Calculated properties

Ge2LaNi2Ti (P-3m1), (11-20)-oriented surface, 6.1 Å slab | TASK | electron work function 3.30 eV
Au2BaSbSn (I-4m2), neutral antimony on the tin site, 25-atom supercell, referenced to the pure elements | HSE (remark: doubtful: it includes the strain energy of another functional's geometry) | energy of formation 0.06 eV
lithium chloride (P42/mnm), (100)-oriented surface, 13.1 Å slab | r²SCAN | electron affinity (EA) 1.36 eV
GeSc4Te4 (C2/m), (110)-oriented surface, 7.6 Å slab | GGA-PBEsol | ionization potential (IP) 4.59 eV
SbTe (P-3m1), Pd substituting for Sb (site 2 of 3), 1 in 24 | vdW-DF-cx (remark: doubtful: it includes the strain energy of another functional's geometry) | ΔE_sub 0.11 eV
As2BaGe (I-42d), (110)-oriented surface, 7.9 Å slab | PET-MAD-S 1.6 (machine-learned potential) | specific surface energy 0.45 J/m²
vanadyl difluoride (Cc), aluminum at the vanadium position, 1 of 8 replaced | r²SCAN | total magnetic moment per cell 6 Bohr magnetons | largest single-site spin moment (m_max) 0.814 Bohr magnetons
Cd4Mg2SeTe5 (Pmm2), neutral cadmium vacancy (site 3 of 4), 24-atom supercell, referenced to the pure elements | SevenNet-l3i5 (machine-learned potential) | energy of formation 1.99 eV
NiAs-type scandium monotelluride, (11-20)-oriented surface, 10.1 Å slab | r²SCAN | average nearest-neighbor distance 2.870 Å | height difference between the highest and lowest nuclei in the film 8.659 Å | smallest interatomic separation 2.805 Å
Ba4PBiO (I4mm), neutral Bi-on-P antisite, 35-atom cell, from the pure elements | HSE (remark: doubtful: it includes the strain energy of another functional's geometry) | energy of formation -0.09 eV
Li4N2Zn (R-3m), (11-20)-oriented surface, 3.6 Å slab | GGA-PBEsol | ionization potential (IP) 2.92 eV
O3ScV (Pnma) | PBEsol+DMFT | largest lasting magnetic moment of any d shell in the paramagnetic regime 1.908 Bohr magnetons | largest equal-time local magnetic moment of any d shell 2.135 Bohr magnetons
ZrTi3Pd12 (P4/mmm), neutral Ti vacancy (site 1 of 2), 32-atom cell | v2-sregTM | N(E) within ~0.4 eV of EF 0.434 states/eV per atom
Br6SnZr (C2/m), 2D sheet, 2-layer-thick film | MGGAC (remark: doubtful) | CBM effective mass 0.80 m₀
Cr4HfZr (F-43m), neutral zirconium on the hafnium site, supercell of 24 atoms | AM05 | N(E) within ~0.4 eV of EF 0.815 states/eV per atom
LaRu2GeP (I4mm) | HSE | calculated band gap 0.00 eV